compound & space group & case & theory & density of states within about 0.2 eV of the Fermi level [states/eV per atom] \\
\hline
PbSn$_2$Si & P2$_1$/m & (010)-oriented surface, 8.9-Å-thick slab & r2SCAN & 0.325 \\